ordered In0.5Ga0.25Al0.25Sb (R3m) by r2SCAN -> volume 32.1 Å³/atom
Cu1 Mg2 Ti1 (I4/mmm) by PBEsol -> lowest optical phonon at the zone centre (negative if imaginary) 79.37 cm⁻¹, resistivity from phonons at 300 K (in the basal plane) 37.05 μΩ cm, resistivity from phonons at 300 K (along c) 46.89 μΩ cm, electron-phonon coupling constant λ 0.330, electrons' mean free path at 300 K 6.069 nm
Y2Mn2CoCuGe4 (C222) by HSE06 (remark: doubtful) -> spin polarisation near the Fermi level -25.93 %
C1 Lu4 N1 O2 (I4/mmm) by optB88-vdW -> density of states within about 0.2 eV of the Fermi level 0.165 states/eV per atom